LiAu₃Ga in P2₁/m, No. 11, neutral missing gallium atom, Ga-rich by DFT-r2SCAN → E_form 1.18 eV
Ca₃V₂O₈(310) surface in C2/m, No. 12 by DFT-r2SCAN → surface energy 0.72 J/m²
Ta3Ge in P42/n by DFT-PBEsol → bulk elastic modulus 214 GPa
PdSn in Pnma, (111) surface by DFT-r2SCAN → work function Φ 4.50 eV
thorite (ThSiO₄), (100) face by DFT-r2SCAN → surface energy 0.91 J/m²
Pb₂SiO₆ in C2/c, No. 15 by DFT-r2SCAN → volumetric mass density 7.57 g/cc, decomposition energy (negative if stable) 170 meV per atom, cohesive energy (E_coh) 4.52 eV atom⁻¹
Ho₄O₄S₃ in Amm2, No. 38 by r2SCAN+rVV10 → energy separation to the next conduction band at the CBM 1.51 eV, smallest energy separation to the next band among states near the valence band maximum 0.49 eV, lowest hole effective mass in any crystal direction 0.42 m0, effective hole mass mh* along the direction of largest mass 2.99 m0, splitting between the spin-up and spin-down valence band maxima 0.00 eV, energy separation between the highest and second-highest valence bands at the VBM k-point 0.61 eV
Sc₇Pd₂Te₂(011) surface in Imm2, No. 44 by DFT-r2SCAN → surface energy 0.86 J/m²
LaRhIn(112̄1) surface in P6̄2m, No. 189 by RPBE → adsorption energy of CO calculated with the RPBE functional -1.495 eV
Ca₂MnPd₇P₃ in I4̄m2, No. 119 by DFT-r2SCAN → shear modulus μ 45 GPa, E-modulus 120 GPa
LaSnO in P4/nmm, No. 129, no spin by DFT-r2SCAN → volumetric mass density 6.46 g/cc, cohesive energy (E_coh) 5.70 eV atom⁻¹, electronic DOS g(EF) 0.212 per eV per atom
Ba₃LaIr₂O₉ in P6₃/mmc, No. 194 by DFT-PBEsol → volume 15.1 A^3/atom
Cu₂CdSiSe₄ in Pmn2₁, No. 31, iron interstitial by r2SCAN, against HSE06's band edges → donor energy level below the bottom of the conduction band 0.15 eV, min(ET − EV, EC − ET) for the deepest defect level 0.36 eV
PbGe₂As₃ in C2/m, No. 12 by optB86b-vdW → volume 25.1 A^3/atom
Pb₃Ti₂O₇ in Cmc2₁, No. 36 by r2SCAN+rVV10 → volumetric mass density 8.44 g/cc, cohesive energy (E_coh) 5.60 eV atom⁻¹
BaCd₁₁(001) surface in I4₁/amd, No. 141 by DFT-r2SCAN → surface energy 0.72 J/m²
Y3TaN4 in Cmmm, interstitial He by DFT-r2SCAN → change in total magnetic moment of the cell on adding one He atom 0.00 Bohr magnetons
Nd3BiO6 in Ia-3 by DFT-HSE06 (remark: 4f levels left out) → calculated Eg^dir 3.52 eV, calculated band gap including spin-orbit coupling 3.29 eV
HgCd2Te3 in P3m1 by r2SCAN+rVV10 → bulk elastic modulus 43 GPa
Th5Pd2 in C2/c by DFT (LDA) → shear modulus μ 24 GPa, E-modulus 65 GPa
Co₂NbSn in Fm3̄m, No. 225 by DFT-r2SCAN → formation energy -0.13 eV atom⁻¹
ZnMoN₂ in P6₃mc, No. 186, iron interstitial by DFT-r2SCAN → binding energy of a single interstitial Fe atom -4.26 eV, relaxation volume Ω_rel of an interstitial iron atom 12.9 Å^3, change in total magnetic moment of the cell on adding one Fe atom 2.02 Bohr magnetons
Zr5Sb3S in P63/mcm, (10-11) surface by DFT-PBEsol → work function Φ 3.77 eV
MoO₂(NO₃)₂ in P2₁/c, No. 14 by DD-RSH-CAM with spin-orbit coupling → calculated bandgap energy 6.57 eV
Sr₂₄Ca₇MgO₃₂ in R3m, No. 160 by PBE0 → total magnetic moment per atom 0.00 μ_B/atom
NiPd₅ in P4/mmm, No. 123 by DFT-r2SCAN → total magnetic moment per atom 0.45 μ_B/atom
CsNaSi₂O₅ in Pna2₁, No. 33 by DFT-r2SCAN → total magnetic moment per atom 0.00 μ_B/atom
Sr₁₆Ge₇O₂₈(CO₄) in P1, No. 1, compare: mixture by PBEsol against the same mixture relaxed again → formation energy with respect to competing phases (PBEsol) 19 meV per atom
LiHg₃(101̄0) surface in P6₃/mmc, No. 194 by DFT-r2SCAN → surface energy 0.34 J/m²
ZrTi3N4 in Cmmm, (201) surface by RPBE → adsorption energy of CO calculated with the RPBE functional -0.53 eV
Cu2InSe2S in C2/m by DFT-HSE06 → calculated Eg^dir 0.27 eV, volumetric mass density 5.36 g/cc, decomposition energy (negative if stable) 65 meV per atom
BaThPd2P2 in P-3m1 by DFT-r2SCAN → bulk elastic modulus 94 GPa